DFT results

Q: What does hybrid DFT (HSE06) give for tetragonal SrCaBeN₂ (No. 123)?
A: The theoretical E_gap is 1.74 eV.

Task: estimate the r2SCAN+rVV10 result for orthorhombic CaSbS₂Br (No. 62).
Answer: theoretical direct gap Eg^dir 1.76 eV

Q: What does DFT (r2SCAN) give for triclinic GaAsP₂O₈ (No. 1)?
A: The theoretical E_gap is 4.81 eV.

Q: What does DFT (r2SCAN) give for orthorhombic RbLiCoH₅ (No. 47)?
A: The volume per atom is 11.4 Å^3/atom.

Task: estimate the r2SCAN+rVV10 result for tetragonal Lu₄ReTe₂ (No. 140).
Answer: density 10.04 g cm⁻³, formation energy ΔEcp relative to the most competing phases -10 meV per atom, atomisation energy per atom 5.33 eV atom⁻¹ and electronic density of states at the Fermi level N(EF) 0.42 per eV per atom

Q: What does DFT (r2SCAN) give for PtO2 (C2/m)?
A: The ΔHf is -0.61 eV atom⁻¹.
In the lab, PtO2 (phase not stated) shows a formation enthalpy of -133.98 kJ/mol (298 K).

Q: What does r2SCAN+rVV10 give for cubic TaV₄Ru₃ (No. 229)?
A: The ΔHf is -0.31 eV atom⁻¹.

Q: What does hybrid DFT (HSE06) give for cubic NaCoC₄O₄ (No. 215)?
A: The theoretical E_gap is 5.39 eV.

Q: What does DFT (r2SCAN) give for cubic AcAlO₃ (No. 221)?
A: The modulus of rigidity (G) is 135 GPa and the Young's modulus is 331 GPa.

Q: What does r2SCAN+rVV10 give for monoclinic Hg₂As₃I (No. 15)?
A: The ΔHf is -0.13 eV atom⁻¹.

Task: estimate the hybrid DFT (HSE06) result for hexagonal KZnP (No. 194).
Answer: theoretical E_gap 1.77 eV

Task: estimate the r2SCAN+rVV10 result for rhombohedral Tl₃SI (No. 161).
Answer: magnetic moment per atom 0.00 μB per atom

Task: estimate the DFT (r2SCAN) result for orthorhombic La₃O₃(BO₃) (No. 36).
Answer: magnetic moment per atom 0.00 μB per atom

Task: estimate the hybrid DFT (HSE06) result for trigonal MgGa₃N₃ (No. 156).
Answer: magnetic moment per atom 0.00 μB per atom

Task: estimate the r2SCAN with independent particles and G0W0's gap, at 157 nm result for rocksalt LiCl (No. 225) (gap: G0W0, wavelength: 157, thickness: 500).
Answer: index of refraction at 157 nm 1.93 and birefringence (λ = 157 nm) 0.000
Measurements on it find a refractive index of 1.646 (extrapolated to infinite wavelength).

Task: estimate the DFT (r2SCAN) result for rhombohedral BaHf(BO₃)₂ (No. 148).
Answer: CBM effective mass 1.18 m0